DFT results

We ran r2SCAN meta-GGA on Ba<sub>3</sub>Mo<sub>2</sub>As<sub>4</sub> (barium molybdenum arsenide) [Cm] and found that its density ρ is 5.89 g cm⁻³, its energy relative to competing phases is 98 meV/atom, its atomization energy per atom is 4.09 eV per atom and its N(E<sub>F</sub>) is 0.25 per eV per atom.
When Sc<sub>5</sub>C<sub>2</sub> (scandium carbide) [R-3m] is calculated with r2SCAN meta-GGA, the density ρ is 3.07 g cm⁻³, the energy relative to competing phases is 106 meV/atom, the atomization energy per atom is 5.44 eV per atom and the N(E<sub>F</sub>) is 0.68 per eV per atom.
In the lab, CuAl (η, C2/m) shows a density of 5.31 g/cm³. We ran DFT (PBEsol) on the Cu-Al compound CuAl [P2<sub>1</sub>3] and found that its density ρ is 5.66 g cm⁻³, its energy relative to competing phases is 70 meV/atom and its N(E<sub>F</sub>) is 0.26 per eV per atom.
We ran r2SCAN meta-GGA on Y2PtO5 [C2/m] and found that its density ρ is 7.23 g cm⁻³, its energy relative to competing phases is 128 meV/atom and its atomization energy per atom is 6.14 eV per atom.
When Ba<sub>3</sub>BiSnO<sub>4</sub> (barium bismuth tin oxide) [I4/mmm] is calculated with r2SCAN meta-GGA, the density ρ is 5.64 g cm⁻³, the energy relative to competing phases is 263 meV/atom and the atomization energy per atom is 4.58 eV per atom.
We ran r2SCAN meta-GGA on GeIr<sub>2</sub>O<sub>7</sub> [C2/c] and found that its density ρ is 9.28 g cm⁻³, its energy relative to competing phases is 58 meV/atom, its atomization energy per atom is 4.86 eV per atom and its N(E<sub>F</sub>) is 0.20 per eV per atom.
We ran r2SCAN meta-GGA on KCo<sub>3</sub>Ru<sub>4</sub>O<sub>12</sub> (potassium cobalt ruthenium oxide) [P-1] and found that its density ρ is 5.45 g cm⁻³ and its atomization energy per atom is 4.89 eV per atom.
When BiAl₃Te₃ [R3̄m] is calculated with r2SCAN+rVV10, the density ρ is 4.95 g cm⁻³, the energy relative to competing phases is 29 meV/atom and the atomization energy per atom is 3.39 eV per atom.
When As<sub>2</sub>TeS<sub>2</sub> [P-1] is calculated with r2SCAN+rVV10, the density ρ is 3.98 g cm⁻³, the energy relative to competing phases is 44 meV/atom and the atomization energy per atom is 3.04 eV per atom.
We ran r2SCAN+U on Mo<sub>3</sub>ReO<sub>12</sub> (molybdenum rhenium oxide) [P1] and found that its density ρ is 5.14 g cm⁻³, its energy relative to competing phases is 12 meV/atom and its N(E<sub>F</sub>) is 0.07 per eV per atom.
We ran r2SCAN+rVV10 on Cu<sub>4</sub>SnO<sub>4</sub> (copper tin oxide) [P1] and found that its density ρ is 7.34 g cm⁻³, its energy relative to competing phases is 65 meV/atom, its atomization energy per atom is 4.43 eV per atom and its N(E<sub>F</sub>) is 0.10 per eV per atom.
In the lab, Ga2CdTe4 (I-4) shows a density of 5.771 g/cm³ (X-ray diffraction). We ran r2SCAN meta-GGA on defect chalcopyrite Ga<sub>2</sub>CdTe<sub>4</sub> [I-4] and found that its density ρ is 5.51 g cm⁻³, its energy relative to competing phases is -16 meV/atom and its atomization energy per atom is 2.73 eV per atom.
Measurements on IrO2 (tetragonal, P42/mnm) find a density of 11.66 g/cm³ and a cohesive energy of 4.6736 eV per atom (0 K). When anatase-type IrO<sub>2</sub> is calculated with r2SCAN meta-GGA, the density ρ is 10.30 g cm⁻³, the atomization energy per atom is 4.90 eV per atom and the N(E<sub>F</sub>) is 0.578 per eV per atom.
As measured, ZnO (Fm-3m) has a density of 6.91 g/cm³ (rock salt). When rock-salt ZnO [Fm-3m] is calculated with DFT (PBEsol), the density ρ is 6.97 g cm⁻³ and the energy relative to competing phases is 112 meV/atom.
When Ti<sub>2</sub>TcO<sub>6</sub> (titanium technetium oxide) [P2/m] is calculated with r2SCAN meta-GGA, the density ρ is 5.03 g cm⁻³ and the atomization energy per atom is 6.39 eV per atom.
We ran r2SCAN+rVV10 on ThLaCaB<sub>3</sub>N<sub>6</sub> [P-1] and found that its density ρ is 5.94 g cm⁻³, its energy relative to competing phases is 16 meV/atom and its atomization energy per atom is 6.63 eV per atom.
When Mo<sub>4</sub>Ir<sub>5</sub>Ge (molybdenum iridium germanide) [Pmma] is calculated with r2SCAN meta-GGA, the density ρ is 16.08 g cm⁻³, the energy relative to competing phases is 78 meV/atom, the atomization energy per atom is 6.47 eV per atom and the N(E<sub>F</sub>) is 0.54 per eV per atom.
When NaSrP [P-62m] is calculated with r2SCAN meta-GGA, the density ρ is 3.09 g cm⁻³, the energy relative to competing phases is -81 meV/atom and the atomization energy per atom is 3.07 eV per atom.
We ran r2SCAN+rVV10 on ordered Hg<sub>0.4</sub>Zn<sub>0.6</sub>O [Pc] and found that its density ρ is 8.54 g cm⁻³, its energy relative to competing phases is 20 meV/atom and its atomization energy per atom is 3.24 eV per atom.
When Co3B2 [Cmmm] is calculated with r2SCAN meta-GGA, the density ρ is 7.73 g cm⁻³, the energy relative to competing phases is 153 meV/atom, the atomization energy per atom is 5.39 eV per atom and the N(E<sub>F</sub>) is 0.52 per eV per atom.
We ran r2SCAN+U on CaCuO<sub>2</sub> (calcium copper oxide) [Cmmm] and found that its density ρ is 4.79 g cm⁻³ and its energy relative to competing phases is 54 meV/atom.
We ran r2SCAN meta-GGA on Mg<sub>2</sub>Ca<sub>3</sub>As<sub>2</sub>S<sub>2</sub> [P2<sub>1</sub>/m] and found that its density ρ is 3.04 g cm⁻³, its energy relative to competing phases is 31 meV/atom and its atomization energy per atom is 4.06 eV per atom.
When Ba2HfNbTe6 [P1] is calculated with r2SCAN meta-GGA, the density ρ is 6.24 g cm⁻³, the energy relative to competing phases is 56 meV/atom and the atomization energy per atom is 4.30 eV per atom.
We ran r2SCAN meta-GGA on TcZrBN [Cmcm] and found that its density ρ is 8.12 g cm⁻³, its energy relative to competing phases is 34 meV/atom, its atomization energy per atom is 6.90 eV per atom and its N(E<sub>F</sub>) is 0.38 per eV per atom.